Formula, Space group, Case, Theory, Remark, Result
ordered Sc₀.₅In₀.₂₅Al₀.₂₅N, No. 119, -, PET-MAD-S 1.6 (machine-learned potential), without LO-TO splitting, highest optical phonon frequency at Γ 624 cm^-1
InGa2N3, Cm, +2% biaxial strain in the (100) plane, GGA-PBE, -, distance from gallium to the furthest atom in its first coordination sphere 2.072 Å; out-of-plane strain normal to (100) -0.961 %